DFT results

r2SCAN+rVV10 run on glassy S-Se-Sb (33 at.% Se and 29 at.% Sb, balance S) (remark: this method failed its lab check; its conductivities tend to be low) finished: Allen-Feldman thermal conductivity at 600 K = 0.145 W/(m·K)
r2SCAN+rVV10 run on amorphous Sb33Se67 (remark: this method failed its lab check; its conductivities tend to be low) finished: Allen-Feldman thermal conductivity at 100 K = 0.138 W/(m·K), Allen-Feldman thermal conductivity at 150 K = 0.147 W/(m·K), Allen-Feldman thermal conductivity at 200 K = 0.150 W/(m·K), Allen-Feldman thermal conductivity at 250 K = 0.152 W/(m·K), Allen-Feldman thermal conductivity at 400 K = 0.154 W/(m·K), Allen-Feldman thermal conductivity at 500 K = 0.154 W/(m·K)